Crystal & Theory & Remark & Thermochemical threshold energy at 0 K [eV] \\
\hline
gas-phase dissociative electron attachment e⁻ + ScCp2Br → ScCp2 + Br⁻ & r2SCAN-D4//ωB97X-D3(BJ) & not checked against measurements & 1.11 \\
gas-phase dissociative ionization e⁻ + La(SiMe3)Cl2 → La(SiMe3)Cl⁺ (rearranged) + Cl + 2 e⁻ & r2SCAN-D4//ωB97X-D3(BJ) & not checked against measurements & 10.56 \\
gas-phase DI process e⁻ + Y(OAc)₃ → 2e⁻ + Y(OAc)₂⁺ + OAc & r2SCAN-D4//ωB97X-D3(BJ) & not checked against measurements & 10.94 \\
the gas-phase dissociative electron attachment e⁻ + NbCl4(OtBu) → NbCl3(OtBu)⁻ + Cl & r2SCAN-D4//ωB97X-D3(BJ) & not checked against measurements & 1.74 \\